First-principles data

crystal & space group & functional & result \\
\hline
monoclinic lithium terbium dysprosium sulfide Li$_{3}$TbDy$_{2}$S$_{6}$ & C2/m, monoclinic & r2SCAN meta-GGA & n-type DOS effective mass 1.2 mₑ; conduction-band effective DOS at room temperature 3.2e+19 cm^-3; CB1–CB2 separation 0.63 eV; hole effective mass 0.96 mₑ; density of states effective mass of holes 2.7 mₑ; N$_{v}$ at room temperature 1.1e+20 cm^-3 \\
orthorhombic lead copper neptunium sulfide Pb$_{2}$CuNpS$_{5}$ & Cmc2$_{1}$, orthorhombic & HSE06 hybrid DFT & theoretical smallest direct gap 0.86 eV \\
monoclinic Ba$_{2}$CuMgV$_{2}$F$_{14}$ & C2/c, monoclinic & HSE06 hybrid DFT & theoretical bandgap 3.19 eV \\
tetragonal cesium potassium manganese fluoride Cs$_{2}$KMnF$_{6}$ & I4/mmm, tetragonal & r²SCAN+U & bulk-to-shear modulus ratio 2.11; speed of longitudinal sound waves 3.87 km/s; shear sound velocity 2.09 km/s; Debye sound velocity v$_{D}$ 2.33 km/s; Debye temperature 263 K; κ$_{min}$ 0.64 W/m-K \\
Hf2AlN & R-3m & r2SCAN meta-GGA & cell volume per atom 15.7 Å3/atom \\
orthorhombic ZrAuZnGa intermetallic & Pmmm, orthorhombic & r2SCAN meta-GGA & C44 67.0 GPa; C55 62.1 GPa; C66 79.3 GPa \\
monoclinic Ba$_{5}$Bi$_{2}$O$_{9}$(O$_{2}$) & C2, monoclinic & r2SCAN meta-GGA & electron effective mass in a direction tilted 10 degrees from the c axis 0.82 mₑ; effective mass of electrons along the crystallographic b axis 1.2 mₑ; effective electron mass at 10° to the a* axis 1.6 mₑ \\
cubic sodium palladium oxide NaPd$_{3}$O$_{4}$ & Pm$\bar{3}$n, cubic & r2SCAN meta-GGA & palladium 4d density of states at the Fermi energy per eV per palladium atom 0.57; oxygen 2p density of states at the Fermi energy per eV per oxygen atom 0.14 \\